Computed values

RbKAgO(NO3) [Pca21]
functional: r²SCAN
E_f: -0.9 eV per atom

Ga₂Cu₂O₅ [#123]
functional: r²SCAN
E_f: -1.3 eV per atom

Pt₃NiCoMo₂ [#8]
functional: r²SCAN
E_f: -0.1 eV per atom

MoZnO₃ [#15]
functional: r²SCAN+U
E_f: -1.8 eV per atom

Hg3Cd2Te5 [P63mc]
functional: r²SCAN+rVV10
E_f: -0.3 eV per atom

zirconium(IV) carbonate [#2]
functional: r²SCAN+rVV10
E_f: -2.2 eV per atom

HgTiNa [#11]
functional: r²SCAN
E_f: -0.1 eV per atom

Nd3Tb3CrBiTe [P-6]
functional: PBEsol
E_f: -0.5 eV per atom